Hf2SnGeO8 (space group I-4m2)
functional: mBEEF
remark: doubtful: it includes the strain energy of another functional's geometry
ΔHf: -2.68 eV per atom

SrBaTe2 (space group P4/mmm)
functional: MS0
ΔHf: -1.91 eV per atom

GaRh2V (space group P4/mmm)
functional: DFT (LDA)
remark: doubtful: it includes the strain energy of another functional's geometry
ΔHf: -0.55 eV per atom

Ca2Pd2Ge (space group C2/c)
functional: rMS-RPBEl
remark: doubtful: it includes the strain energy of another functional's geometry
ΔHf: -0.75 eV per atom

Ta2W (space group P-3m1)
functional: DFT-HSE06
remark: doubtful: it includes the strain energy of another functional's geometry
ΔHf: -0.06 eV per atom

Pt3Cu (space group P4/mmm)
functional: r²SCAN+SOC
remark: doubtful: it includes the strain energy of another functional's geometry
ΔHf: -0.07 eV per atom

Cs3Au2Br (space group P4/mmm)
functional: DFT-r2SCAN
ΔHf: -0.95 eV per atom

Y2CI2 (space group R-3m), 2D sheet, 1 layer
functional: PET-OMAD-S+D3(BJ) (machine-learned potential)
ΔHf: -1.21 eV per atom